DFT results

tetragonal Ta2Ti2WRu3 [#99], superlattice with 2/2 periodicity
functional: PET-MAD-S 1.6 (machine-learned potential)
Debye temperature from elastic constants: 350.2 K

trigonal Zr2PdAuGa2 [#164], superlattice with 2/2 periodicity
functional: DFT-PBEsol
Debye temperature from elastic constants: 319.0 K

CrWMn2O8 [Amm2], 1 + 1 superlattice
functional: MACE-MPA-0 (machine-learned potential)
Debye temperature from elastic constants: 312.8 K

Si2SnGe [P-4m2], 3 + 3 superlattice
functional: DFT (r2SCAN)
Debye temperature from elastic constants: 393.2 K

InBiTeSe [R3m], 1 + 1 superlattice
functional: N12
Debye temperature from elastic constants: 169.5 K

rhombohedral Y3Sc3Zn2N2 [#166], superlattice with 1/1 periodicity
functional: DFT-PBEsol
Debye temperature from elastic constants: 463.6 K

Zr4TeSe [C2/m]
functional: SevenNet-0 (machine-learned potential)
Debye temperature from elastic constants: 241.7 K

rhombohedral CsScO2 [#166]
functional: DFT-PBEsol
Debye temperature from elastic constants: 426.7 K